Simulation summary

formula; symmetry; system; functional; result
SnPb3Se3Te(110) surface; #99; film thickness 12.6 Å; HSE06; ionization energy 4.2 eV
Mg-Hf-Pd compound MgHfPd2; #225; point defect Mn_Hf, 1 out of 8; HSE06; substitution energy 0.3 eV